perovskite BaTiO3, (110) film at +2% biaxial strain, space group Cm, pseudocubic axes a ≤ b, single domain at 0 K and fixed strain by DFT (LDA) (remark: the same calculation in r2SCAN+rVV10 missed its lab check; the cell is polar, so this may be a frozen ferroelectric's response) => lowest principal static permittivity 29.0, middle principal static permittivity 63.7, highest principal static permittivity 63.8
rutile TiO₂:Ga (3 Ga_Ti + 1 Ga_i per 12 f.u.), lowest-energy configuration found, relaxed to zero stress, space group P1, ideal rutile axes with a ≤ b, single domain at 0 K and constant strain by DFT-PBEsol (remark: the same calculation in r2SCAN+rVV10 missed its lab check; the rutile cell can't hold a distortion that may lower it; undoped rutile TiO2 comes out much too soft) => lowest principal static permittivity 48.0, middle principal static permittivity 54.4, highest principal static permittivity 97.4
(110) SrTiO₃/LaScO₃ perovskite SL, 1 and 1 cation planes in turn, stress-free, space group P21, pseudocubic axes a ≤ b, single domain at 0 K and fixed strain by DFT (LDA) (remark: the same calculation in r2SCAN+rVV10 missed its lab check; the cell is polar, so this may be a frozen ferroelectric's response; omits the quantum motion that keeps real SrTiO3 non-polar) => lowest principal static permittivity 31.7, middle principal static permittivity 52.2, highest principal static permittivity 58.0
Hf-substituted perovskite SrTiO₃ (1 Hf on Ti sites per 4 formula units), (111) film clamped to the lattice of SrRuO3, space group P1, pseudocubic axes a ≤ b ≤ c, single domain at 0 K and fixed strain by DFT-PBEsol (remark: the same calculation in r2SCAN+rVV10 missed its lab check; functionals disagree over twofold along one direction; for one orientation of the dopants; the cell is polar, so this may be a frozen ferroelectric's response; omits the quantum motion that keeps real SrTiO3 non-polar) => lowest principal static permittivity 53.5, middle principal static permittivity 165, highest principal static permittivity 191
rutile TiO₂ with 1 Al_Ti and 1 H_i per 8-f.u. cell, (110) layer lattice-matched by strain to RuO₂, lowest in energy of the arrangements tried, space group P1, parent rutile cell axes with a ≤ b, single domain under constant strain at 0 K by DFT-PBEsol (remark: the same calculation in r2SCAN+rVV10 missed its lab check; the cell is polar, so this may be a frozen ferroelectric's response; undoped rutile TiO2 comes out much too soft) => lowest principal static permittivity 54.5, middle principal static permittivity 117, highest principal static permittivity 172
rutile TiO2 with 1 Sn for Ti in 8 formula units, (001) film at +2% biaxial strain, space group P1, the ideal rutile cell's axes a ≤ b, single domain at 0 K and fixed strain by DFT-PBEsol (remark: the same calculation in r2SCAN+rVV10 missed its lab check; functionals disagree on whether it's polar; the cell is polar, so this may be a frozen ferroelectric's response; undoped rutile TiO2 comes out much too soft) => lowest principal static permittivity 112, middle principal static permittivity 136, highest principal static permittivity 219
Ba-substituted perovskite SrTiO₃ (3 Ba on Sr sites per 4 formula units), lowest arrangement found, (110) film at +2% biaxial strain, space group Pm, pseudocubic axes a ≤ b, single domain at 0 K and fixed strain by DFT (LDA) (remark: the same calculation in r2SCAN+rVV10 missed its lab check; for one orientation of the dopants; the cell is polar, so this may be a frozen ferroelectric's response; omits the quantum motion that keeps real SrTiO3 non-polar) => lowest principal static permittivity 35.3, middle principal static permittivity 86.1, highest principal static permittivity 90.6
rutile cell of 8 TiO₂ formula units with substitution of 1 Al for Ti and 1 F for O, most stable arrangement found, (110)-oriented film, +2% in-plane biaxial strain, P1 symmetry, axes of the ideal rutile cell, a ≤ b, monodomain, clamped-cell response at 0 K by DFT (LDA) (remark: the same calculation in r2SCAN+rVV10 missed its lab check; the cell is polar, so this may be a frozen ferroelectric's response; undoped rutile TiO2 comes out much too soft) => lowest principal static permittivity 69.7, middle principal static permittivity 164, highest principal static permittivity 293